DFT results

r2SCAN predicts that cesium ruthenium tungsten oxide (CsRuWO$_6$) in Imma has a formation enthalpy of -1.89 eV atom⁻¹.
r2SCAN+U gives Li$_4$Fe$_5$(PO$_4$)$_6$ in P$\bar{1}$ a formation enthalpy of -2.31 eV atom⁻¹.